bare Al(111), surface Al atom (bonded to 9 Al, and to F of the adsorbate; 0.3 Å above the adsorbate-free surface's top heavy atom; one of 3 alike) beside intact adsorbed MoF6, coverage 0.91 per nm² / r²SCAN+rVV10 (remark: at best metastable, as a reacted form is lower) / minimum Al–Al bond length 2.79 Å / longest Al–Al bond length 2.99 Å / interatomic distance of the Al-F bond (substrate to adsorbate) 1.78 Å